DFT results

With a collision-limit estimate on ωB97M(2)//PBE0-D3(BJ), we obtain for the gas-phase reaction SeMe(SiMe3) → SeMe + SiMe3 (remark: not checked against measurements) a log₁₀ of the upper-bound high-pressure-limit rate coefficient in s⁻¹ at 200 °C of -18.9, a log₁₀ of the upper-bound high-pressure-limit rate coefficient in s⁻¹ at 300 °C of -12.4 and a log₁₀ of the upper-bound high-pressure-limit rate coefficient in s⁻¹ at 400 °C of -7.9.
Calculations on the gas-phase reaction AlHMe2 → AlMe2 + H with a collision-limit estimate on r2SCAN-D4//PBE0-D3(BJ) (remark: not checked against measurements) yield a log₁₀ of the upper-bound high-pressure-limit rate coefficient in s⁻¹ at 200 °C of -21.1, a log₁₀ of the upper-bound high-pressure-limit rate coefficient in s⁻¹ at 300 °C of -14.5 and a log₁₀ of the upper-bound high-pressure-limit rate coefficient in s⁻¹ at 400 °C of -9.9.
Calculations on the gas-phase reaction Hf(CH2tBu)Cl3 → HfCl3 + CH2tBu with a collision-limit estimate on PBE0-D3(BJ) (remark: not checked against measurements) yield a log₁₀ of the upper-bound high-pressure-limit rate coefficient in s⁻¹ at 200 °C of -13.6, a log₁₀ of the upper-bound high-pressure-limit rate coefficient in s⁻¹ at 300 °C of -7.8 and a log₁₀ of the upper-bound high-pressure-limit rate coefficient in s⁻¹ at 400 °C of -3.7.
With a collision-limit estimate on ωB97M-V//PBE0-D3(BJ), we obtain for the gas-phase reaction TaF2Cl3 → TaF2Cl2 + Cl (remark: not checked against measurements) a log₁₀ of the upper-bound high-pressure-limit rate coefficient in s⁻¹ at 200 °C of -24.3, a log₁₀ of the upper-bound high-pressure-limit rate coefficient in s⁻¹ at 300 °C of -17.0 and a log₁₀ of the upper-bound high-pressure-limit rate coefficient in s⁻¹ at 400 °C of -11.9.
Calculations on the gas-phase reaction P(OMe)3 → P(OMe)2 + OMe with a collision-limit estimate on r2SCAN-D4//PBE0-D3(BJ) (remark: not checked against measurements) yield a log₁₀ of the upper-bound high-pressure-limit rate coefficient in s⁻¹ at 200 °C of -20.0, a log₁₀ of the upper-bound high-pressure-limit rate coefficient in s⁻¹ at 300 °C of -13.2 and a log₁₀ of the upper-bound high-pressure-limit rate coefficient in s⁻¹ at 400 °C of -8.4.
With a collision-limit estimate on ωB97M(2)//PBE0-D3(BJ), we obtain for the gas-phase reaction InMe2(SH) → InMe2 + SH (remark: not checked against measurements) a log₁₀ of the upper-bound high-pressure-limit rate coefficient in s⁻¹ at 200 °C of -19.7, a log₁₀ of the upper-bound high-pressure-limit rate coefficient in s⁻¹ at 300 °C of -13.2 and a log₁₀ of the upper-bound high-pressure-limit rate coefficient in s⁻¹ at 400 °C of -8.7.
With a collision-limit estimate on r2SCAN-D4//PBE0-D3(BJ), we obtain for the gas-phase reaction [AlCl2(OtBu)]2 → 2 AlCl2(OtBu) (remark: not checked against measurements) a log₁₀ of the upper-bound high-pressure-limit rate coefficient in s⁻¹ at 200 °C of -12.9, a log₁₀ of the upper-bound high-pressure-limit rate coefficient in s⁻¹ at 300 °C of -6.9 and a log₁₀ of the upper-bound high-pressure-limit rate coefficient in s⁻¹ at 400 °C of -2.8.
Calculations on the gas-phase reaction Zr(OMe)3(OEt) → Zr(OMe)2(OEt) + OMe with a collision-limit estimate on CCSD(T)//PBE0-D3(BJ) (remark: not checked against measurements) yield a log₁₀ of the upper-bound high-pressure-limit rate coefficient in s⁻¹ at 200 °C of -32.4, a log₁₀ of the upper-bound high-pressure-limit rate coefficient in s⁻¹ at 300 °C of -23.2 and a log₁₀ of the upper-bound high-pressure-limit rate coefficient in s⁻¹ at 400 °C of -16.7.